Calculated properties

| formula | system | functional | remark | result |
|---|---|---|---|---|
| bond-breaking attack by aqueous HF, with H3O⁺ present, on the Zr–O bond of the Zr-silicate model cluster ZrF3–OSi(OH)3 | 3 further explicit waters, etchant at 1 mol/L, its parts already together, a path on which the metal first binds the new group | r²SCAN-D4/SMD//B3LYP-D4 | this method missed its lab check; includes the metal's uptake of water; the metal may hold too few waters; forms with a further bridge, which can be much lower, were left out | Gibbs energy of the reactant complex relative to the separated reactants (25 °C) -51.6 kJ/mol; Gibbs energy of the first transition state relative to the separated reactants (Zr-F forms, 25 °C) -18.0 kJ/mol; Gibbs energy of the first intermediate relative to the separated reactants (with the bond whole and a new group other than water on the metal, 25 °C) -22.2 kJ/mol; Gibbs energy of the second intermediate relative to the separated reactants (with the bond whole and a new group other than water on the metal, 25 °C) -65.2 kJ/mol; Gibbs energy of the third transition state relative to the separated reactants (H transfer, 25 °C) -60.9 kJ/mol; Gibbs energy of the third intermediate relative to the separated reactants (with the bond whole and a new group other than water on the metal, 25 °C) -62.3 kJ/mol |
| TiF3-NH2 + H3O⁺ acid hydrolysis reaction (aq, Ti–N cleavage, cluster model of oxidized Ti nitride surface) | 3 further explicit waters, etchant at 1 mol/L, hydrolysis | LC-ωPBE-D3(BJ)/SMD//B3LYP-D4 | this method missed its lab check; includes the metal's uptake of water; the metal may hold too few waters | Gibbs energy of the reactant complex relative to the separated reactants (25 °C) -88.5 kJ/mol; Gibbs energy of the transition state relative to the separated reactants (Ti-N breaks, 25 °C) -20.2 kJ/mol; Gibbs energy of the product complex relative to the separated reactants (25 °C) -117.7 kJ/mol |